Simulation summary

tetragonal Pt1 Si2 Ti2 [P4/mbm], neutral titanium-on-platinum antisite defect (TiPt), 30-atom simulation cell by PBEsol → near-Fermi-level density of states (DOS, window half-width ≈ 0.4 eV) 0.646 states/eV per atom
triclinic Pd1 Pt11 Te6 [P1], small pair separation by PBEsol (remark: doubtful: the cells may differ in a second way, such as a distortion that only some of them made, so their differences needn't come from the stated change) → binding energy E$_b$ of the defect pair (negative for attraction) 0.165 eV